Computed values

cubic Ca6In2O (space group Fm-3m) / GGA-PBEsol / average DOS within approximately ±0.2 eV of the Fermi level: 1.069 states/eV per atom
simple cubic BaBiO3, P = 4 GPa / GGA-PBEsol / average DOS within approximately ±0.2 eV of the Fermi level: 0.156 states/eV per atom
MgTiRh4Zn2 (space group P4/mmm), +1.2% shear strain between [100] and [001] / GGA-PBEsol / average DOS within approximately ±0.2 eV of the Fermi level: 0.379 states/eV per atom / elastic strain energy: 0.638 meV per atom / stress in shear: 1.237 GPa
BaLuCuFeO5 (space group P4mm) / r²SCAN (remark: not the ground state) / average DOS within approximately ±0.2 eV of the Fermi level: 0.111 states/eV per atom / spin polarization near E_F: 32.27 % / highest spin magnetic moment among all atomic sites: 3.992 Bohr magnetons